Computed values

crystal; space group; case; theory; remark; result
Sn3TiSSe7; Pm, No. 6; antimony atom occupying a selenium lattice site (site 3 of 7), substitution level 1/14; N12; -; theoretical energy of the lowest unoccupied state relative to the highest occupied state 0.000 eV
monoclinic indium vanadate; C2/m, No. 12; germanium atom occupying an indium lattice site (site 2 of 2), substitution level 1/4; DFT-PBEsol; doubtful; "cell spin magnetic moment 0.084 Bohr magnetons; largest on-site spin moment 0.012 Bohr magnetons"
β-tellurium trioxide; -; phosphorus atom occupying an oxygen lattice site, substitution level 1/24; DFT-r2SCAN; -; "cell spin magnetic moment 1 Bohr magnetons; largest on-site spin moment 0.084 Bohr magnetons"
Sn2Pd6P; P31m, No. 157; aluminum atom occupying a tin lattice site, substitution level 1/12; DFT-HSE06; -; substitution energy -1.0 eV
rutile iridium oxide; -; phosphorus atom occupying an iridium lattice site, substitution level 1/8; DFT-PBEsol; -; substitution energy -1.9 eV
Ni3Ti4; R-3, No. 148; tungsten atom occupying a titanium lattice site (site 1 of 3), substitution level 1/16; DFT-PBEsol; -; substitution energy -0.3 eV
SnZrMg; -; thin (001)-oriented layer, ~8 Å thick, indexed on the ordered crystal's axes, outermost Sn replaced by Si; DFT-PBEsol; -; theoretical band-gap energy 0.0 eV
MgBaAsF; P4/nmm, No. 129; (100) face, 8.7 Å thick; N12-SX; -; theoretical band-gap energy 1.9 eV
Al2InZr; I-4m2, No. 119; -; DFT-PBEsol; without LO-TO splitting; highest-frequency Γ mode without LO–TO splitting 310 cm-1
Zn2Ta3N; P4_132, No. 213; -; DFT-PBEsol; -; "Hill shear modulus 131.8 GPa; E_VRH 330.8 GPa; second-order elastic constant C11 383.6 GPa; second-order elastic constant C12 146.2 GPa; second-order elastic constant C44 141.2 GPa; Poisson's ratio νH in the Hill approximation 0.255"
GeO (germanium monoxide); Imm2, No. 44; 2D form, 1-layer-thick film; DFT-HSE06; -; "theoretical minimum vertical band gap 3.914 eV; hole effective mass (harmonic mean over directions) 2.849 m₀"
Ba2OHI; -; thin (100)-oriented layer, ~12 Å thick, indexed on the ordered crystal's axes, outermost Ba replaced by Sr; DFT-r2SCAN; -; electron affinity χ 1.3 eV